Crystal & Space group & Case & Functional & Remark & Result \\
\hline
Al₂InPAs₂ & P3m1 & -1% uniaxial strain along [0001] & PBEsol & - & E_strained − E_unstrained 0.891 meV/atom; uniaxial stress (tension positive) -1.188 GPa \\
In₄N₃P & P3m1 & - & BEEF-vdW & - & atomic volume 18.6 A^3/atom \\
NbTaAsP₃ & Cm & - & r2SCAN & - & lowest optical phonon frequency at Γ (imaginary shown as negative) 145.5 cm-1 \\
Ru₂MoTi₃ & Cmmm & - & PBEsol & - & bulk modulus B 217 GPa \\
LiYF4 & P4/mmm & - & LDA & - & lowest optical phonon frequency at Γ (imaginary shown as negative) 52.07 cm-1 \\
Cd4S3Se & I4/mmm & -1% uniaxial strain along [100] & r2SCAN & without LO-TO splitting & top zone-centre optical mode 247 cm-1 \\
AlScB₄ & P6/mmm & 1 + 1 superlattice & PET-OMat-S (machine-learned potential) & - & Voigt–Reuss–Hill shear modulus 137.7 GPa; polycrystalline Young's modulus (Hill) 333.2 GPa; elastic constant C11 551.6 GPa; elastic constant C12 35.89 GPa; elastic constant C13 42.05 GPa; elastic constant C33 397.4 GPa \\
Be₄ZnSSe₄ & I4̄m2 & - & PBEsol & - & ΔEf -0.81 eV atom⁻¹ \\
MoVSSe₃ & P3m1 & - & TASK & - & maximum site-projected spin moment 1.331 μB \\
Cs2YScS4 & P-3m1 & - & r2SCAN & - & effective mass of electrons 0.62 mₑ \\
AuPtNb₂ & P4/mmm & - & LDA & - & lowest optical phonon frequency at Γ (imaginary shown as negative) 70.61 cm-1 \\
magnesium metagermanate & P2₁/m & - & r²SCAN+D3(BJ) & - & effective mass of electrons 0.38 mₑ \\
VZr₃C₂N₂ & R3̄m & - & PBEsol & not the ground state; doubtful & atomic volume 11.4 A^3/atom \\
α-Sn & Fd-3m & - & r2SCAN & - & density of states within about 0.4 eV of the Fermi energy 0.054 states/eV per atom; highest Gamma-point phonon wavenumber of the calculated cell 188.5 cm-1 \\
IrCu2 & P-3m1 & - & HSE06 & - & Debye temperature derived from elastic moduli 363.1 K \\
SnB2TiSe6 & R-3 & - & HISS & - & effective mass of electrons 0.41 mₑ \\
LaPt5Al2 & I4/mmm & - & LDA & doubtful: it includes the strain energy of another functional's geometry & ΔEf -0.98 eV atom⁻¹ \\
V₂Ta₂CN & P3m1 & - & PBEsol & - & atomic volume 12.0 A^3/atom \\
VRhSn & F-43m & - & HSE06 & - & lowest optical phonon frequency at Γ (imaginary shown as negative) 205.2 cm-1 \\
Pb₂CdS₃ & Immm & - & PBEsol & - & calculated energy gap 0.42 eV \\
Ca₆SeS₄ & C2/m & - & HSE06 & - & average distance between S and its 6 nearest neighbours 2.854 Å; average distance between Se and its 6 nearest neighbours 2.920 Å \\
Cu₄Ti₃ & I4/mmm & +0.5% uniaxial strain along [001] & PBEsol & without LO-TO splitting & top zone-centre optical mode 321 cm-1 \\
LiNa₃Cs₂As₂ & Pm & - & CAM-B3LYP & - & Voigt–Reuss–Hill shear modulus 6.49 GPa; polycrystalline Young's modulus (Hill) 17.10 GPa; VRH Poisson's ratio 0.319; longitudinal sound velocity vl (polycrystalline) 2.779 km s⁻¹; speed of sound (shear waves, polycrystal) 1.434 km s⁻¹; Debye temperature derived from elastic moduli 150.0 K \\
Ga2Al2PSb3 & Cm & - & PET-OMat-S (machine-learned potential) & without LO-TO splitting & top zone-centre optical mode 341 cm-1 \\